Calculations on NbS in I4<sub>1</sub>md, no. 109 with GFN1-xTB (tight binding) (remark: doubtful: it relaxed to a cell whose proportions differ from the given one's by over 8%) yield a mean density of states in a window of roughly ±0.2 eV centred on E<sub>F</sub> of 1.960 states/eV per atom, an average electron speed at the Fermi level of 1.284 10⁵ m/s, a C11 of 47.40 GPa, a C12 of 106.4 GPa, a C13 of 44.28 GPa and a C33 of 88.41 GPa.

With vdW-DF-cx, we obtain for MnCo<sub>2</sub>Tl<sub>3</sub> in P4/mmm, no. 123 (remark: doubtful: it includes the strain energy of another functional's geometry) a formation energy of 0.7 eV atom⁻¹.